Computed values

With PBEsol, we obtain for a (112̄0)-oriented CuPt-ordered In₀.₅Ga₀.₅As surface in R3m, #160 (d_slab = 4.2 Å) an ionization energy of 5.25 eV. Calculations on a two-dimensional crystal of SnPtSe₄ in C2/m, #12 (3-layer-thick film) with PBE+D3(BJ) yield an ionization energy of 5.29 eV. With r2SCAN, we obtain for a (112̄0)-oriented SnSi₂Ge₃ surface in P3m1, #156 (H-terminated 6.1 Å slab) an ionization energy of 4.84 eV. Experiment gives PbS (Fm-3m) an ionisation energy of 5 eV (photoemission threshold). Calculations on the (001) surface of galena (PbS) in Fm-3m (12.1 Å film) with HSE06@PBE yield an ionization energy of 4.88 eV.